Within r2SCAN-D4//ωB97X-D3(BJ), the gas-phase dissociative electron attachment e⁻ + PH2(vinyl) → PH(vinyl) + H⁻ (remark: not checked against measurements) is found to have a minimum energy thermochemically required for the reaction at 0 K of 2.34 eV. the gas-phase ion-pair formation e⁻ + SnMeBr2 → SnBr2⁻ + CH3⁺ + e⁻ was studied in r2SCAN-D4//ωB97X-D3(BJ) (remark: not checked against measurements), where its minimum energy thermochemically required for the reaction at 0 K equals 9.33 eV. Within PBE0-D3(BJ)//ωB97X-D3(BJ), the gas-phase dissociative ionization e⁻ + MoCp2Cl2 → MoCpCl2⁺ + Cp + 2 e⁻ (remark: not checked against measurements) is found to have a minimum energy thermochemically required for the reaction at 0 K of 9.67 eV. Within CCSD(T)//ωB97X-D3(BJ), the gas-phase dissociative electron attachment e⁻ + TiCp → Ti⁻ + Cp (remark: not checked against measurements; a ground state's spin is unsure) is found to have a minimum energy thermochemically required for the reaction at 0 K of 3.70 eV. Within r2SCAN-D4//ωB97X-D3(BJ), AuI(g) + e⁻ → Au⁻(g) + I(g) (remark: not checked against measurements; includes a large, rough spin-orbit shift) is found to have a minimum energy thermochemically required for the reaction at 0 K of 0.18 eV. the gas-phase dissociative ionization e⁻ + AlCp → Al + Cp⁺ + 2 e⁻ was studied in B2GP-PLYP-D3(BJ)//ωB97X-D3(BJ) (remark: not checked against measurements), where its minimum energy thermochemically required for the reaction at 0 K equals 12.19 eV. Within ωB97M-V//ωB97X-D3(BJ), the gas-phase dissociative ionization e⁻ + Si(NEtMe)(OMe)2 → Si(OMe)2 + NEtMe⁺ (rearranged) + 2 e⁻ (remark: not checked against measurements) is found to have a minimum energy thermochemically required for the reaction at 0 K of 6.93 eV. Within B2GP-PLYP-D3(BJ)//ωB97X-D3(BJ), the gas-phase dissociative electron attachment e⁻ + TeHI → TeI + H⁻ (remark: not checked against measurements) is found to have a minimum energy thermochemically required for the reaction at 0 K of 1.91 eV. the gas-phase dissociative electron attachment e⁻ + AlMe2(dmp) → AlMe2⁻ + dmp (dmp: 3-dimethylaminopropyl) was studied in B2GP-PLYP-D3(BJ)//ωB97X-D3(BJ) (remark: not checked against measurements), where its minimum energy thermochemically required for the reaction at 0 K equals 3.55 eV. the gas-phase dissociative ionization e⁻ + AsCl2(NEt2) → AsCl(NEt2)⁺ + Cl + 2 e⁻ was studied in ωB97M-V//ωB97X-D3(BJ) (remark: not checked against measurements), where its minimum energy thermochemically required for the reaction at 0 K equals 9.96 eV. Within r2SCAN-D4//ωB97X-D3(BJ), the appearance of I⁺ from gaseous SnI2 under electron impact (co-products: SnI + 2 e⁻) (remark: not checked against measurements) is found to have a minimum energy thermochemically required for the reaction at 0 K of 13.05 eV. the gas-phase dissociative ionization e⁻ + SbCl2(OEt) → SbCl2⁺ + OEt + 2 e⁻ was studied in B2GP-PLYP-D3(BJ)//ωB97X-D3(BJ) (remark: not checked against measurements; a structure keeps a stray imaginary mode), where its minimum energy thermochemically required for the reaction at 0 K equals 11.45 eV. dissociative electron capture by TiF(OH) in the gas phase giving TiF + OH⁻ was studied in B2GP-PLYP-D3(BJ)//ωB97X-D3(BJ) (remark: not checked against measurements), where its minimum energy thermochemically required for the reaction at 0 K equals 3.57 eV. Within r2SCAN-D4//ωB97X-D3(BJ), dissociative ionization of gaseous Zn(SH)2 by electron impact to give Zn(SH) + SH⁺ + 2 e⁻ (remark: not checked against measurements) is found to have a minimum energy thermochemically required for the reaction at 0 K of 13.89 eV. Within CCSD(T)//ωB97X-D3(BJ), the gas-phase dissociative electron attachment e⁻ + SnMe2F → SnMe2⁻ + F (remark: not checked against measurements) is found to have a minimum energy thermochemically required for the reaction at 0 K of 3.25 eV. the gas-phase dissociative ionization e⁻ + iPr → C3H6 + H⁺ + 2 e⁻ (parent molecule: isopropyl radical) was studied in B2GP-PLYP-D3(BJ)//ωB97X-D3(BJ) (remark: not checked against measurements), where its minimum energy thermochemically required for the reaction at 0 K equals 15.09 eV. the gas-phase dissociative electron attachment e⁻ + SnCl4(NCMe) → SnCl3(NCMe)⁻ (as loosely held pieces) + Cl (NCMe: acetonitrile) was studied in PBE0-D3(BJ)//ωB97X-D3(BJ) (remark: not checked against measurements), where its minimum energy thermochemically required for the reaction at 0 K equals -0.79 eV. the gas-phase dissociative electron attachment e⁻ + Si(NH2)(OMe) → Si(NH2)⁻ + OCH3 was studied in r2SCAN-D4//ωB97X-D3(BJ) (remark: not checked against measurements; a ground state's spin is unsure), where its minimum energy thermochemically required for the reaction at 0 K equals 4.16 eV. Within r2SCAN-D4//ωB97X-D3(BJ), the gas-phase dissociative electron attachment e⁻ + WO2F → WOF + O⁻ (remark: not checked against measurements) is found to have a minimum energy thermochemically required for the reaction at 0 K of 5.87 eV. the gas-phase ion-pair formation e⁻ + Si(NH2)(NMe2)3 → Si(NMe2)3⁺ + NH2⁻ + e⁻ was studied in B2GP-PLYP-D3(BJ)//ωB97X-D3(BJ) (remark: not checked against measurements), where its minimum energy thermochemically required for the reaction at 0 K equals 8.84 eV. Within ωB97M-V//ωB97X-D3(BJ), the gas-phase dissociative electron attachment e⁻ + SnH2F2 → SnH2F + F⁻ (remark: not checked against measurements) is found to have a minimum energy thermochemically required for the reaction at 0 K of 1.70 eV. Br⁻ formation from gaseous TeO2Br by electron-induced ion-pair dissociation, leaving TeO2⁺ was studied in r2SCAN-D4//ωB97X-D3(BJ) (remark: not checked against measurements), where its minimum energy thermochemically required for the reaction at 0 K equals 8.39 eV. Within B2GP-PLYP-D3(BJ)//ωB97X-D3(BJ), the gas-phase dissociative electron attachment e⁻ + AlCl2(SMe) → AlCl(SMe)⁻ + Cl (remark: not checked against measurements) is found to have a minimum energy thermochemically required for the reaction at 0 K of 2.93 eV. the dissociative attachment process e + MoO2(NH2) → O + MoO(NH2)⁻ in the gas phase was studied in ωB97M-V//ωB97X-D3(BJ) (remark: not checked against measurements), where its minimum energy thermochemically required for the reaction at 0 K equals 5.49 eV.